Ga2STe2 (Imm2), (1 0 0) face, 8.2 Å film by DFT (r2SCAN) => VBM depth below vacuum 5.68 eV